First-principles data

- amorphous indium gallium zinc oxide with an atomic ratio of In:Ga:Zn = 3:1:1, In atom (bonded to 5 O; 3.73 Å from the defect) at an O vacancy (charge +2; the missing O was bonded to 4 In; nearest metals In at 2.2 Å, In at 2.5 Å, In at 2.6 Å, In at 2.7 Å and In at 3.1 Å): r2SCAN meta-GGA (remark: not checked against measurements; a learned potential made the glass; without the cell's charged background, about 0.2 eV higher per unit of positive charge; with the core hole its sign may differ) initial-state In 1s binding-energy shift (relative to its element's mean in the defect-free film) 0.07 eV, initial-state In 1s binding-energy shift (relative to the same atom without the defect) 0.17 eV
- amorphous indium gallium zinc oxide with an atomic ratio of In:Ga:Zn = 2:1:1, In atom (bonded to 6 O; 3.98 Å from the defect) at interstitial H (charge -1; as a hydroxyl; nearest metals Zn at 2.4 Å, Zn at 2.4 Å, Ga at 2.8 Å, In at 2.9 Å and Ga at 3.0 Å): r2SCAN meta-GGA (remark: not checked against measurements; a learned potential made the glass; it may ionize in a larger cell; metals trap two of the electrons, and in HSE06 such forms are almost never as stable as charge +1; without the cell's charged background, about 0.2 eV higher per unit of positive charge; with the core hole its sign may differ) initial-state In 1s binding-energy shift (relative to its element's mean in the defect-free film) -0.25 eV, initial-state In 1s binding-energy shift (relative to the same atom without the defect) 0.03 eV
- amorphous In-Zn oxide (In:Zn = 2:1), In atom (bonded to 6 O; 2.86 Å from the defect) at interstitial H (charge +1; as a hydroxyl; nearest metals Zn at 2.4 Å, In at 2.6 Å, In at 2.8 Å, In at 2.9 Å and In at 3.0 Å): r2SCAN meta-GGA (remark: not checked against measurements; a learned potential made the glass; the structure isn't a minimum in HSE06; without the cell's charged background, about 0.2 eV higher per unit of positive charge; with the core hole its sign may differ) initial-state In 1s binding-energy shift (relative to its element's mean in the defect-free film) -0.33 eV, initial-state In 1s binding-energy shift (relative to the same atom without the defect) -0.04 eV
- amorphous InGaZnO4 of low density (4.75 g/cm³), In atom (with a share of the trapped electrons; neighbours O at 2.14, 2.16 and 2.18 Å; nearest metal In at 2.96 Å; 3.56 Å from the defect) at interstitial H (charge -1; as a hydroxyl; nearest metals In at 2.5 Å, Zn at 2.7 Å, Zn at 2.7 Å, In at 3.6 Å and Ga at 3.6 Å): r2SCAN meta-GGA (remark: not checked against measurements; a learned potential made the glass; metals trap two of the electrons, and in HSE06 such forms are almost never as stable as charge +1; without the cell's charged background, about 0.2 eV higher per unit of positive charge; with the core hole its sign may differ) initial-state In 1s binding-energy shift (relative to its element's mean in the defect-free film) 0.23 eV, initial-state In 1s binding-energy shift (relative to the same atom without the defect) 0.32 eV
- amorphous InGaO_x (In/Ga = 1/1), In atom (with a share of the trapped electrons; neighbours O at 2.08, 2.11 and 2.27 Å; nearest metal Ga at 2.65 Å; 1.47 Å from the defect) at an O vacancy with one H 3.3 Å away (charge -1; as H on metal; the missing O was bonded to 1 In and 2 Ga; the metals nearest to the vacant site are In at 1.5 Å, Ga at 1.7 Å, Ga at 2.7 Å, Ga at 3.5 Å and In at 3.7 Å): r2SCAN meta-GGA (remark: not checked against measurements; a learned potential made the glass; metals trap two of the electrons, and in HSE06 such forms are almost never as stable as charge +1; without the cell's charged background, about 0.2 eV higher per unit of positive charge; with the core hole its sign may differ) initial-state In 1s binding-energy shift (relative to its element's mean in the defect-free film) 0.17 eV, initial-state In 1s binding-energy shift (relative to the same atom without the defect) 0.40 eV
- amorphous InGaO_x (In/Ga = 2/1), In atom (bonded to 5 O; 2.64 Å from the defect) at interstitial H (charge +1; as a hydroxyl; nearest metals In at 2.6 Å, In at 2.8 Å, In at 2.8 Å, Ga at 3.3 Å and In at 3.6 Å): r2SCAN meta-GGA (remark: not checked against measurements; a learned potential made the glass; without the cell's charged background, about 0.2 eV higher per unit of positive charge; with the core hole its sign may differ) initial-state In 1s binding-energy shift (relative to its element's mean in the defect-free film) 0.22 eV, initial-state In 1s binding-energy shift (relative to the same atom without the defect) 0.08 eV
- amorphous indium gallium zinc oxide with an atomic ratio of In:Ga:Zn = 5:1:3, In atom (bonded to 5 O; 3.67 Å from the defect) at an O vacancy (charge +2; the missing O was bonded to 2 In and 1 Ga; nearest metals In at 1.4 Å, In at 2.5 Å, Zn at 2.9 Å, Ga at 3.0 Å and Zn at 3.3 Å): r2SCAN meta-GGA (remark: not checked against measurements; a learned potential made the glass; includes a lasting rearrangement of the glass; without the cell's charged background, about 0.2 eV higher per unit of positive charge; with the core hole its sign may differ) initial-state In 1s binding-energy shift (relative to its element's mean in the defect-free film) 0.11 eV, initial-state In 1s binding-energy shift (relative to the same atom without the defect) -0.14 eV
- amorphous InZnO_x (In/Zn = 5/1), In atom (neighbours O at 2.08, 2.09, 2.12, 2.17 and 2.19 Å; nearest metal Zn at 3.26 Å; 2.47 Å from the defect) at an O vacancy (charge +2; the missing O was bonded to 3 In; nearest metals In at 2.5 Å, In at 2.6 Å, In at 2.6 Å, In at 3.4 Å and In at 3.4 Å): r2SCAN meta-GGA (remark: not checked against measurements; a learned potential made the glass; without the cell's charged background, about 0.2 eV higher per unit of positive charge; with the core hole its sign may differ) initial-state In 1s binding-energy shift (relative to its element's mean in the defect-free film) 0.25 eV, initial-state In 1s binding-energy shift (relative to the same atom without the defect) 0.52 eV
- amorphous In-Ga-Zn oxide (In:Ga:Zn = 2:3:1), In atom (bonded to 4 O and 1 H; to 5 O without the defect; 2.13 Å from the defect) at an O vacancy holding one H (charge +1; as H on metal; the missing O was bonded to 3 In; nearest metals In at 2.0 Å, In at 2.1 Å, In at 2.4 Å, Ga at 3.1 Å and Zn at 3.3 Å): r2SCAN meta-GGA (remark: not checked against measurements; a learned potential made the glass; without the cell's charged background, about 0.2 eV higher per unit of positive charge; with the core hole its sign may differ) initial-state In 1s binding-energy shift (relative to its element's mean in the defect-free film) 0.15 eV, initial-state In 1s binding-energy shift (relative to the same atom without the defect) 0.51 eV
- amorphous indium gallium zinc oxide with an atomic ratio of In:Ga:Zn = 1:2:1, In atom (with a share of the trapped electrons; neighbours O at 2.21, 2.25, 2.30, 2.31 and 2.32 Å; nearest metal Ga at 2.75 Å; 1.69 Å from the defect) at an O vacancy with one H 2.3 Å away (charge -1; as H on metal; the missing O was bonded to 1 In, 2 Ga and 1 Zn; the metals nearest to the vacant site are Ga at 1.6 Å, In at 1.7 Å, Ga at 2.5 Å, Zn at 2.6 Å and In at 3.7 Å): r2SCAN meta-GGA (remark: not checked against measurements; a learned potential made the glass; metals trap two of the electrons, and in HSE06 such forms are almost never as stable as charge +1; without the cell's charged background, about 0.2 eV higher per unit of positive charge; with the core hole its sign may differ) initial-state In 1s binding-energy shift (relative to its element's mean in the defect-free film) 0.05 eV, initial-state In 1s binding-energy shift (relative to the same atom without the defect) 0.31 eV
- amorphous indium gallium zinc oxide with an atomic ratio of In:Ga:Zn = 3:2:1, In atom (bonded to 5 O; 3.95 Å from the defect) at an O vacancy with one H 6.8 Å away (charge +1; as H on metal; the missing O was bonded to 2 In, 1 Ga and 1 Zn; the metals nearest to the vacant site are Zn at 1.9 Å, In at 1.9 Å, Ga at 2.3 Å, In at 2.5 Å and In at 3.4 Å): r2SCAN meta-GGA (remark: not checked against measurements; a learned potential made the glass; includes a lasting rearrangement of the glass; without the cell's charged background, about 0.2 eV higher per unit of positive charge; with the core hole its sign may differ) initial-state In 1s binding-energy shift (relative to its element's mean in the defect-free film) -0.16 eV, initial-state In 1s binding-energy shift (relative to the same atom without the defect) 0.07 eV
- amorphous indium gallium zinc oxide with an atomic ratio of In:Ga:Zn = 2:1:3, In atom (bonded to 6 O; 3.78 Å from the defect) at an O vacancy (charge +2; the missing O was bonded to 2 In and 2 Zn; nearest metals Zn at 2.1 Å, In at 2.3 Å, In at 2.3 Å, Zn at 2.4 Å and Zn at 3.5 Å): r2SCAN meta-GGA (remark: not checked against measurements; a learned potential made the glass; without the cell's charged background, about 0.2 eV higher per unit of positive charge; with the core hole its sign may differ) initial-state In 1s binding-energy shift (relative to its element's mean in the defect-free film) -0.44 eV, initial-state In 1s binding-energy shift (relative to the same atom without the defect) -0.10 eV